We ran r2SCAN meta-GGA on FePtSb₂Ti₂ in I-42d and found that its electronic permittivity is 19.3, its ionic permittivity is 13.2, its refractive index is 4.39, its birefringence is 0.057, its reflectance below the gap is 0.396 and its electronic polarisability is 22.5 Å³ per formula unit.